{"formula": "Mn4CrW", "sg": "F-43m, #216", "case": "neutral manganese-on-tungsten antisite (Mn_{W}), 24-atom supercell, referenced to the pure elements", "xc": "r2SCAN", "remark": "doubtful: the cells may differ in a second way, such as a distortion that only some of them made, so their differences needn't come from the stated change", "formation enthalpy [eV]": -1.3}
{"formula": "CuNa4KO2Se", "sg": "P4/mmm, #123", "case": "substitutional antimony impurity at the selenium site (Sb_{Se}), sublattice concentration 1/4", "xc": "r2SCAN", "a [Å]": 4.657, "c-axis length [Å]": 8.786, "average distance from the dopant site to its 12 nearest neighbors [Å]": 3.315, "change in average atomic volume [%]": 2.414}